First-principles data

Crystal  Theory  Remark  Migration barrier of the S_Ir–V_Ir complex in the [001] direction [eV]  Migration barrier of the S_Ir–V_Ir complex in the [1-20] direction [eV]  S interstitial/interstitialcy migration energy, [001] direction [eV]  S interstitial/interstitialcy migration energy, [1-20] direction [eV]
S grain-boundary diffusion in fcc Ir along the Σ5 (210)[001] symmetric tilt boundary  RPBE  the same calculation in r2SCAN missed its lab check  1.53  1.78  1.10  1.39